Simulation summary

Ge(NH2)2 [Cmc2_1] was studied in r²SCAN, where its formation energy from the elements equals -0.22 eV per atom.

Within r²SCAN, HfTa8 [I4/mmm] is found to have a formation energy from the elements of 0.05 eV per atom.